First-principles data

crystal & space group & system & method & remark & result \\
\hline
clean (100)-oriented TiN surface & - & MoF6 adsorbed on a full inhibitor layer of butanal (bound by butanal → C4H7O* + ½ H2; 5.6 per nm²), lateral cell area 1.78 nm², under 10 Pa of gas & transition-state theory on optB88-vdW//r2SCAN+rVV10 & not checked against measurements; it binds more strongly between the inhibitors; the adsorbed precursor is ionized, so this holds only at about one per cell; with estimated vibrations & lg θ$_{eq}$ for molecular adsorption at 400 °C, with no reactions considered -2.0 \\
clean Si(001)-2×1 with rebonded SB steps & - & reaction Si3H8(g) → SiH(SiH3)2* + H* (dissociative adsorption) at two neighbouring rebonded atoms at a step's foot (bare Si and bare Si), 4.73 nm² cell & transition-state theory on rev-vdW-DF2//r2SCAN+rVV10 & r2SCAN+rVV10 missed its lab check on barriers; other bonds change too; the steps were kept buckled, though a level form with spins is lower in some methods & log₁₀ of the rate of crossing the barrier from the gas, per free site, in s⁻¹, at p = 1 Torr and T = 600 °C 4.4; log₁₀ of the rate of crossing the barrier from the gas, per free site, in s⁻¹, at p = 1 Torr and T = 800 °C 3.8; log₁₀ of the rate of crossing the barrier from the gas, per free site, in s⁻¹, at p = 1 Torr and T = 1000 °C 3.4; log10[k(400 °C)/s⁻¹], starting from the adsorbed state 11.7; log10[k(600 °C)/s⁻¹], starting from the adsorbed state 11.9; log10[k(800 °C)/s⁻¹], starting from the adsorbed state 12.1 \\
SiCl$_2$(CH$_3$)$_2$ adsorbed on the Cu (111) facet & - & - & r2SCAN+rVV10//rev-vdW-DF2 & the same calculation in rev-vdW-DF2 missed its lab check on binding energies & harmonic-oscillator adsorption free energy at 10 Pa, 200 °C 0.64 eV; harmonic-oscillator adsorption free energy at 10 Pa, 300 °C 0.87 eV; harmonic-oscillator adsorption free energy at 10 Pa, 400 °C 1.10 eV \\
one Zn atom on free-standing monolayer 1H-MoSe2 with one Se vacancy in the upper face & - & - & r2SCAN+rVV10 & this method missed its lab check & −ΔE$_{ads}$ at the most stable site, relative to the free atom 1.34 eV; energy at the top of the pass-through barrier, relative to the atom far from the sheet 2.52 eV; energy of the Zn atom at its global minimum site, bulk Zn as reference 0.35 eV; energy at the through-sheet saddle point with respect to bulk zinc 4.21 eV; energy at the most stable site relative to an adatom on the pristine sheet -1.14 eV; transition-state energy for passing through the sheet, relative to an adatom on the pristine sheet 2.72 eV \\
3C-silicon carbide & - & migration of the Ar interstitial, path: the lowest for long-range travel, charge 0 & HSE06 & not checked against measurements & lowest eigenvalue of the saddle-point elastic dipole tensor relative to the orientation-averaged ground state (positive for lattice expansion) -12.4 eV; middle principal value of the elastic dipole difference between the transition state and the orientational average of the ground state, positive for expansion 2.3 eV; largest principal value of the saddle-point elastic dipole tensor relative to the orientationally averaged ground-state dipole tensor (positive for lattice expansion) 23.3 eV \\
bare Si(100), with buckled dimers (p(2×2)) versus amorphous SiO2 with 4.1 OH per nm² & - & initial uptake of SiH3Cl with no inhibitor, precursor at 10 Pa & transition-state theory on optB88-vdW//r2SCAN+rVV10 (no better than guessing on published processes) & r2SCAN+rVV10 missed its lab check on sticking probabilities; first steps on ideal surfaces, not a film's selectivity; one patch of a glass that a learned potential made; the slab has a lower form; this approach missed its lab check on selectivity & common logarithm of the uptake rate on bare Si normalized to that on SiO$_2$ at 400 °C 5.8; common logarithm of the uptake rate on bare Si normalized to that on SiO$_2$ at 500 °C 5.0; common logarithm of the uptake rate on bare Si normalized to that on SiO$_2$ at 600 °C 3.7 \\
second transition state in the aqueous cleavage of the Si-O bond of Si(OSiH3)2F-OSiH3 (a cluster model of SiO2) by water (helped by NH4⁺) & - & 3 further explicit waters, etchant at 1 mol/L, associative path; at this point: H transfer & B3LYP-D4/C-PCM & - & Si–O distance to the leaving group 1.657 Å; abs(ν$_{imag}$) 451 cm⁻¹ \\
cubic scandium trialuminide & Pm-3m, cubic & Mo substituting for Al at the (111) antiphase boundary, fault vector 1/2[1-10] & r2SCAN (VASP) & - & relaxation volume far from the fault 1.9 Å3 \\
bare MgO(100) & - & recoil ejection of O from the surface, kick 25° from the outward normal at a random open azimuth to the O atom, which has 5 O-Mg bonds to the surface and is outermost, 1.41 nm² cell at 0 K & RPBE on r2SCAN geometries & not checked against measurements & unrelaxed removal energy of neutral O (all atoms fixed) 8.68 eV \\
bare Ru(0001) slab & - & reaction Hf(NMe2)4 → C8H23HfN4* + H* (by C-H scission; Hf(NMe2)4 = tetrakis(dimethylamido)hafnium) at a full inhibitor layer of C6H6 (bound by C6H6 → C6H6*; 2.5 per nm²), less one molecule per cell,, lateral cell area 1.57 nm², under 10 Pa of gas & transition-state theory on rev-vdW-DF2//r2SCAN+rVV10 & not checked against measurements; an unconfirmed saddle; no path to this product was searched; the inhibitors move aside, over an unknown barrier; with estimated vibrations & lg(k$_{rev}$/s⁻¹), T = 250 °C 2.4 \\
uncovered (111) face of CoSi$_2$ with a terminal silicon–cobalt–silicon trilayer & - & N atom (bonded to O, and to 2 Si and Co of the surface) of intact adsorbed NO, 0.91 nm⁻² coverage & PBEsol ΔSCF on r2SCAN+rVV10 geometries & its lab check passed, but had no case like this & N 1s binding energy (referenced to the Fermi level, calibrated to one measured line) 399.17 eV \\
non-crystalline SiO$_2$ with 4.1 surface OH groups per square nanometer & - & reaction [C4H12NSi]* + Mo(CO)6 → [C4H12NSi]Mo(CO)5* + CO at a full inhibitor layer of bis(dimethylamino)dimethylsilane (bound by SiMe2(NMe2)2 + H* → SiC4H12N* + C2H7N; 2.1 per nm²), less one molecule per cell,, simulation cell cross-section 1.45 nm² & rev-vdW-DF2//r2SCAN+rVV10 & not checked against measurements; one patch of a glass that a learned potential made; the reference layer relaxed to a lower form; the slab has a lower form & energy change of reaction from isolated reactants to adsorbed products 0.46 eV; reaction energy from the separated reactants to the separated products 0.64 eV \\
one Ti atom on free-standing monolayer h-BN with a single B vacancy, at 4% biaxial tension & - & - & HSE06+rVV10 on r2SCAN+rVV10 geometries & the same calculation in r2SCAN+rVV10 missed its lab check & −ΔE$_{ads}$ at the most stable site, relative to the free atom 11.92 eV; energy at the top of the pass-through barrier, relative to the atom far from the sheet -11.43 eV; energy at the most stable site relative to an adatom on the pristine sheet -11.02 eV; transition-state energy for passing through the sheet, relative to an adatom on the pristine sheet -10.53 eV \\
hydroxylated monoclinic HfO2(001), with 7.6 bridging OH per nm², after replacing 3.8 OH per nm² by F & - & 1.05 nm² cell & r2SCAN+rVV10 & - & ΔE$_{vac}$ vs. the unmodified surface (referenced to the potential deep in the slab) 0.78 eV \\
gaseous NS & - & name: nitrogen monosulfide & ωB97X-D3(BJ) & - & Hirshfeld partial charge on nitrogen -0.18 e; Hirshfeld partial charge on sulfur 0.18 e; Hirshfeld spin on N 0.56; Hirshfeld spin on S 0.44 \\
the gas-phase reaction Ru(C6H6)(tmm) → Ru(C6H6) + tmm & - & tmm: trimethylenemethane & rev-vdW-DF2//PBE0-D3(BJ) & not checked against measurements; a species has a lower, rearranged form & molar reaction enthalpy at 298 K 518.0 kJ/mol \\
sapphire (alumina) & - & Cu$_{\mathrm{i}}$–C$_{\mathrm{O}}$, defect charge -1, C1 point symmetry & HSE06 at r2SCAN's lattice & - & average distance between the defect C atom and 3 neighboring Al atoms 1.885 Å \\
adsorbed CH$_3$ on clean RuAl(110) & - & coverage 1.00 × 10¹⁴ cm⁻², molecular state & RPBE & - & shortest bond from adsorbate C to surface Ru 2.32 Å \\
the gas-phase dissociative electron attachment e⁻ + SnH2Br2 → SnHBr2⁻ + H & - & - & CCSD(T)//ωB97X-D3(BJ) & not checked against measurements & thermochemical threshold at 0 K -0.32 eV \\
MoSSe/WSe$_2$ van der Waals bilayer (AbA CbC, upper layer ordered S-Mo-Se from the interface) & - & stacking listed bottom to top, anions in uppercase, layers strained to a common in-plane lattice constant & r2SCAN+rVV10 & not checked against measurements & valence band edge E$_v$(K) relative to the vacuum above the top surface -4.695 eV; projected weight of the highest-energy valence band state on layer 1 from the bottom 100 %; projected weight of the highest-energy valence band state on layer 2 from the bottom 0.00 %; K-point conduction-band minimum (CBM) measured from the upper-surface vacuum level -4.003 eV; proportion of the conduction-band-edge state localised in layer 1 from the bottom 0.00 %; proportion of the conduction-band-edge state localised in layer 2 from the bottom 100 % \\
the gas-phase dissociative electron attachment e⁻ + AlH2(vinyl) → AlH(vinyl) + H⁻ & - & - & ωB97M-V//ωB97X-D3(BJ) & not checked against measurements & thermochemical threshold at 0 K 2.93 eV \\
amorphous gallium zinc oxide with an atomic Ga:Zn ratio of 1:5 & - & O atom (bonded to 2 Ga and 1 Zn; 3.82 Å from the defect) at an O vacancy (charge 0; the missing O was bonded to 4 Zn; nearest metals Zn at 1.5 Å, Zn at 1.6 Å, Zn at 2.3 Å, Zn at 2.4 Å and Zn at 3.6 Å) & LAK on r2SCAN geometries & such values missed their lab check; a learned potential made the glass & ¹⁷O quadrupolar coupling constant C_Q 4.91 MHz \\
Nb5Ga3 & I4/mcm & r2SCAN structure & r2SCAN+SOC & - & ⟨v$_F$⟩ 3.38 ×10⁵ m/s \\
B in place of one Si atom 0.4 Å below the Sc-terminated ScSi(010) surface & - & axes c < a < b & rev-vdW-DF2 & run without spin, though it may be magnetic & vertical position of B above the clean surface's outermost atoms -0.78 Å; off-center displacement of B 0.38 Å; d$_{min}$(B–Si) 2.16 Å; Bader effective charge of B -1.73 e; maximum atomic displacement d$_{max}$ in the host 0.16 Å \\